First-principles data

According to r2SCAN+U, MnCrTi3(PO4)6 [P1, no. 1] has a density of states effective mass for electrons of 5.0 m₀, an effective conduction band density of states (300 K) of 2.8e+20 per cm³, a splitting between the lowest CB and the next like-spin CB of 2.33 eV, an opposite-spin CB edge relative to the overall CB minimum of 2.00 eV, a mh of 11 m₀ and a density-of-states mass md* for holes of 8.1 m₀. At the r2SCAN+rVV10 level, C20H36NiS8 [P-1, no. 2] shows a density of states effective mass for electrons of 7.3 m₀, an effective conduction band density of states (300 K) of 5e+20 per cm³, an energy difference between the first and second conduction bands of 1.03 eV, a mh of 6.2 m₀, a density-of-states mass md* for holes of 5.4 m₀ and an effective density of states in the valence band at room temperature of 3.2e+20 per cm³.